{"compound": "trigonal ordered Hf0.5Ti0.5SnC2", "space_group": "#156", "method": "HSE06", "conduction-band effective mass [mₑ]": 0.53}
{"compound": "monoclinic RbKLiBi intermetallic", "space_group": "#11", "method": "SCAN", "conduction-band effective mass [mₑ]": 0.13}
{"compound": "monoclinic silver aluminum gallium oxide (Ag3AlGa2O6)", "space_group": "#12", "method": "PBEsol", "conduction-band effective mass [mₑ]": 0.22}
{"compound": "monoclinic TaNb2S6H3", "space_group": "#8", "method": "r²SCAN+D3(BJ)", "remark": "doubtful", "conduction-band effective mass [mₑ]": 1.01}
{"compound": "orthorhombic B2NP", "space_group": "#31", "method": "TASK", "conduction-band effective mass [mₑ]": 0.57}
{"compound": "monoclinic Na2YBiTe3Se", "space_group": "#6", "method": "mTASK", "remark": "doubtful", "conduction-band effective mass [mₑ]": 0.31}
{"compound": "Pb3CdSe2Te2", "space_group": "R3m", "method": "r2SCAN", "remark": "doubtful", "conduction-band effective mass [mₑ]": 0.17}
{"compound": "monoclinic BaSiTe3", "space_group": "#12", "method": "PBEsol", "remark": "doubtful: two programs disagree under PBEsol", "conduction-band effective mass [mₑ]": 0.89}
{"compound": "orthorhombic actinium lutetium selenide (AcLuSe3)", "space_group": "#63", "method": "HISS", "conduction-band effective mass [mₑ]": 0.45}
{"compound": "tetragonal BaMgGeSe4", "space_group": "#125", "method": "PBEsol", "conduction-band effective mass [mₑ]": 0.44}
{"compound": "CaCdO2", "space_group": "R-3m", "method": "PBEsol", "conduction-band effective mass [mₑ]": 0.28}
{"compound": "Rb4GaI5", "space_group": "I4", "method": "r2SCAN", "conduction-band effective mass [mₑ]": 0.65}
{"compound": "CuLaO2", "space_group": "R-3m", "method": "PBEsol", "conduction-band effective mass [mₑ]": 0.39}
{"compound": "tetragonal barium scandium gold oxide (Ba2ScAuO4)", "space_group": "#123", "method": "r2SCAN", "conduction-band effective mass [mₑ]": 1.07}
{"compound": "monoclinic ordered SiSe0.5S1.5", "space_group": "#4", "method": "SCAN+rVV10", "conduction-band effective mass [mₑ]": 0.57}
{"compound": "monoclinic SiTeS4", "space_group": "#10", "method": "rev-vdW-DF2", "conduction-band effective mass [mₑ]": 0.25}
{"compound": "trigonal barium gallium tungsten oxide (Ba3Ga2WO9)", "space_group": "#164", "method": "r2SCAN", "remark": "doubtful", "conduction-band effective mass [mₑ]": 1.62}
{"compound": "Li2SiSSe2", "space_group": "Cmc21", "method": "rSCAN", "conduction-band effective mass [mₑ]": 0.56}
{"compound": "ScWN3", "space_group": "Ama2", "method": "r2SCAN", "conduction-band effective mass [mₑ]": 0.97}
{"compound": "trigonal magnesium gallium tin oxide (MgGa2SnO6)", "space_group": "#164", "method": "rVV10", "remark": "doubtful: the gap is so narrow that the bands may be inverted", "conduction-band effective mass [mₑ]": 0.19}
{"compound": "triclinic ordered Cs0.25Rb0.75HSe", "space_group": "#1", "method": "HSE06", "conduction-band effective mass [mₑ]": 0.35}
{"compound": "MgBePb2P2As2", "space_group": "P1", "method": "r2SCAN", "remark": "doubtful: the gap is so narrow that the bands may be inverted", "conduction-band effective mass [mₑ]": 0.20}
{"compound": "trigonal ordered MoSe1.25Te0.75", "space_group": "#156", "method": "rVV10", "conduction-band effective mass [mₑ]": 0.75}
{"compound": "monoclinic CaTlSbBr2Cl4", "space_group": "#5", "method": "PBEsol", "remark": "doubtful", "conduction-band effective mass [mₑ]": 1.11}
{"compound": "rhombohedral HgIn4P4Se", "space_group": "#160", "method": "HSE06", "conduction-band effective mass [mₑ]": 0.07}
{"compound": "ZnIn4P4S", "space_group": "R3m", "method": "HSE12s", "conduction-band effective mass [mₑ]": 0.11}
{"compound": "tetragonal ordered Zn0.5Cd0.5SiAs2", "space_group": "#82", "method": "HLE16", "conduction-band effective mass [mₑ]": 0.09}
{"compound": "KRbHgTe", "space_group": "F-43m", "method": "SCAN", "conduction-band effective mass [mₑ]": 0.38}
{"compound": "tetragonal silver cadmium gallium selenide (AgCd2GaSe4)", "space_group": "#121", "method": "r2SCAN", "conduction-band effective mass [mₑ]": 0.10}
{"compound": "trigonal ordered K0.5Li0.5BeAs", "space_group": "#164", "method": "PBEsol", "conduction-band effective mass [mₑ]": 0.44}
{"compound": "tetragonal sodium gallium selenide (NaGaSe2)", "space_group": "#122", "method": "PBEsol", "conduction-band effective mass [mₑ]": 0.20}
{"compound": "monoclinic HgSb2Se2Cl2", "space_group": "#12", "method": "r²SCAN+D3(BJ)", "conduction-band effective mass [mₑ]": 0.21}